Crystal; Space group; Case; Method; Remark; Result; experimental value
Sc₂LuN₃; P3̄m1; -; PET-OMAD-S (machine-learned potential); -; "elastic stiffness c44 156.8 GPa; Poisson's ratio (Voigt–Reuss–Hill average) 0.174"; -
monoclinic Ga₂O₃; -; -; DFT-PBEsol; -; enthalpy of formation -1.94 eV per atom; formation enthalpy = -1090 kJ/mol
full-Heusler MnCo₂Si; -; (110)-oriented surface, 5.9 Å film; SevenNet-l3i5 (machine-learned potential); -; surface energy per unit area 1.77 J/m^2; -
Ga₄In₂P₂SbAs₃; P1; -; DFT-r2SCAN; -; average bond length from Sb to its 4 closest atoms 2.656 Å; -
Fe2CoNi2; I4/mmm; (110) surface, 3.5 Å film; DFT-PBEsol; -; "mean nearest-neighbor separation 2.382 Å; z_max − z_min of the slab's atomic positions 1.809 Å; minimum nearest-neighbour distance 2.332 Å"; -
SnSTe; P3m1; nanosheet, 2 layers; PBE+D3(BJ); -; cleavage energy E_cl 0.35 J/m^2; -
Nb₃Na₂KS₉; P3m1; -; PET-OMat-S+D3(BJ) (machine-learned potential); -; cell volume per atom 23.0 Å3/atom; -
TaCu₃Te₂Se₂; Cmm2; -; WC; doubtful: it includes the strain energy of another functional's geometry; ΔH_mix relative to Cu₃TaTe₄ (P4̄3m) and Cu₃TaSe₄ (P4̄3m) 1.314 meV/atom; -